First-principles data

(110) surface of rock salt (Fm-3m) GaN, with water at a chemical potential of -1.0 eV from a free molecule's energy at 0 K, lowest termination found
functional: r2SCAN+rVV10
remark: this method missed its lab check
surface energy: -0.77 J/m²

(10-10) surface of wurtzite (P63mc) ZnO, bare, lowest termination found
functional: r2SCAN+rVV10
remark: not checked against measurements
surface energy: 1.29 J/m²

surface of monoclinic P21/c Hf₀.₅Zr₀.₅O₂ cut parallel to the (101) plane, with water at a chemical potential of -1.0 eV from a free molecule's energy at 0 K, lowest termination found
functional: r2SCAN+rVV10
remark: this method missed its lab check
surface energy: 1.24 J/m²